Calculated properties

Calculations on a freestanding sheet of PbZnTe2 (R3m) (number of layers: 2) with LDA (remark: doubtful) yield an electron affinity of 4.69 eV.
With r²SCAN+D3(BJ)-ATM, we obtain for Lu substituting for Sc in a sheet of ScI3 (1 in 8) an electron affinity of 4.05 eV.
Calculations on Sn5S6 (010) (C2/m) (16.9 Å thick) with optB86b-vdW yield an electron affinity of 4.71 eV.
With r²SCAN+D3(BJ), we obtain for In2Al3N5 (100) (C2) (14.6 Å thick) an electron affinity of 3.33 eV.
Calculations on the (110) surface of NiTaO4 (I41md) (9.3 Å film) with r²SCAN+rVV10 yield an electron affinity of 7.02 eV.
With HISS, we obtain for the (111) surface of Cs2UBr6 (Fm-3m) (6.4 Å film) an electron affinity of 2.86 eV.
Calculations on the (010) surface of Ag2MnCr2S6 (C2/m) (15.4 Å film) with HSE06 yield an electron affinity of 4.88 eV.
Calculations on the (100) surface of InAlPAs (Pmn21) (10.2 Å film) with PBEsol yield an electron affinity of 4.36 eV.
Calculations on a freestanding sheet of ZrSn3S7Se (Pm) (number of layers: 2) with HLE17 yield an electron affinity of 7.07 eV.
With HSE06, we obtain for hexagonal diamond silicon (10-11) (hydrogen-terminated film, 10.3 Å thick) an electron affinity of 3.56 eV.
With r2SCAN, we obtain for chalcopyrite GaAlAs2 (110) (I-42d) (14.0 Å thick) an electron affinity of 4.24 eV.
Calculations on barium hafnium sulfide (001) (Pnma) (13.8 Å thick) with PBEsol yield an electron affinity of 4.61 eV.
Calculations on the (110) surface of La2Se3 (P21/m) (11.3 Å film) with HISS yield an electron affinity of 4.06 eV.
With rVV10, we obtain for a freestanding sheet of SnGeO3 (R-3) (number of layers: 2) an electron affinity of 2.83 eV.
With r²SCAN+D3(BJ)-ATM, we obtain for Fr2ThI6 (0001) (P-3m1) (13.7 Å thick) an electron affinity of 2.58 eV.
Calculations on Mg3S2Se (100) (Immm) (7.4 Å thick) with MS-PBEl yield an electron affinity of 3.04 eV.
With PBEsol, we obtain for CsKPdH4 (100) (I-4m2) (15.2 Å thick) an electron affinity of 2.01 eV.
With PBEsol, we obtain for InAl2B2As5 (11-20) (R3m) (3.8 Å thick) an electron affinity of 4.11 eV.
With PBEsol, we obtain for ThPo2Br2 (001) (C2/m) (13.5 Å thick) an electron affinity of 4.85 eV.
Calculations on a (11-20) film of KIrS2 (about 11 Å thick (on the ordered crystal's own axes)) with LDA yield an electron affinity of 3.26 eV.
Calculations on KTlCl4 (001) (I4_1/a) (11.3 Å thick) with LDA yield an electron affinity of 5.34 eV.
With r2SCAN, we obtain for Fr2PoCl4Br2 (101) (I4/mmm) (12.4 Å thick) an electron affinity of 3.25 eV.
Calculations on a (11-20) thin film of PbSnTe2 (approximately 9 Å thick, {110} in cubic notation, with selenium replacing the outermost tellurium) with HISS yield an electron affinity of 3.78 eV.
With r2SCAN, we obtain for half-Heusler VRuSb (110) (10.6 Å thick) an electron affinity of 4.28 eV.
Calculations on BiAs3Se6 (010) (P2_1/m) (7.7 Å thick) with LDA yield an electron affinity of 4.85 eV.
With MGGAC, we obtain for Ca2Zn2SiGe (11-20) (P-6m2) (4.2 Å thick) an electron affinity of 2.97 eV.
Calculations on Ga3As2Sb (10-10) (P31m) (6.2 Å thick) with PBEsol yield an electron affinity of 4.56 eV.
With r²SCAN+rVV10, we obtain for the (010) surface of SrTa2O6 (C2/m) (5.8 Å film) an electron affinity of 2.24 eV.
Calculations on ScBi3S6 (010) (P2_1/m) (7.7 Å thick) with HSE06 yield an electron affinity of 4.02 eV.
With LDA, we obtain for MgCdS2 (010) (Pmc2_1) (7.0 Å thick) an electron affinity of 4.29 eV.
Calculations on Li2TlCl3 (010) (Immm) (10.2 Å thick) with r²SCAN+SOC yield an electron affinity of 2.87 eV.
With HSE06, we obtain for the (100) surface of K2CdSnS4 (I-4) (14.5 Å film) an electron affinity of 3.51 eV.